| Crystal | System | Functional | Remark | Result |
|---|---|---|---|---|
| β-Si3N4 | complex of carbon on the silicon site and aluminum on the silicon site (CSi–AlSi), charge -1, atom: Al with 4 N at 1.83 to 1.86 Å, part of the defect | r2SCAN ΔSCF | such values missed their lab check, which had only other elements | core-level Al 2p binding-energy shift (relative to Al on Si's site at charge -1) 0.14 eV; initial-state part of the Al 2p shift (relative to Al on Si's site at charge -1) 0.15 eV; final-state (screening) part of the Al 2p shift (relative to Al on Si's site at charge -1) -0.01 eV |
| gaseous BH2(NMe2) | name: (dimethylamino)borane | r2SCAN-D4//ωB97X-D3(BJ) | not checked against measurements | adiabatic ionization energy 8.93 eV |